DFT results

CrAu3 [Pm-3m], spins parallel
functional: r²SCAN
net moment: 1.14 μB/atom

cadmium iron mercury telluride (Cd2FeHgTe4) [Pmm2, No. 25], ε = +2.25% along [010], all other strain components zero
functional: GGA-PBEsol
largest spin moment on one atom: 3.105 μB
energy relative to the unstrained cell: 3.354 meV/atom
uniaxial stress, positive in tension: 1.472 GPa

SnWSSe3 [Pm, No. 6]
functional: r2SCAN+rVV10
mean distance from the W site to its 6 nearest neighbours: 2.509 Å

scandium telluride (ScTe) [P63/mmc, No. 194]
functional: optB88-vdW
density of states within about 0.2 eV of the Fermi level: 0.637 states/eV per atom

lutetium cobalt arsenide (LuCo2As2) [I4/mmm, No. 139]
functional: HSE
calculated band gap: 0.00 eV

yttrium copper oxide (YCuO3) [Pbcm, No. 57]
functional: r²SCAN
lattice constant a: 3.749 Å
lattice constant b: 12.22 Å
lattice constant c: 5.284 Å
density: 5.501 g/cm³
mean distance to the nearest neighbour: 1.917 Å

FeOI [P2/c, No. 13]
functional: BEEF-vdW
net moment: 0.00 μB/atom

cesium copper selenide (CsCuSe) [P63/mmc, No. 194], in the unit cell of TlCuSe
functional: GW (G0W0 from HSE06)
calculated smallest direct gap: 2.560 eV

copper gallium scandium oxide (Cu2GaScO4) [P-3m1, No. 164]
functional: GW (G0W0 from PBE)
calculated smallest direct gap: 2.860 eV

C8H20Cu2I2N4S4 [P-1, No. 2]
functional: mBEEF
calculated smallest direct gap: 2.255 eV

copper aluminum fluoride (CuAlF6) [P-3, No. 147]
functional: HSE
remark: doubtful
calculated band gap: 3.52 eV

intermetallic Pd2AuCuSn4 [P-3m1, No. 164]
functional: HSE
remark: without LO-TO splitting
top optical phonon: 208 cm-1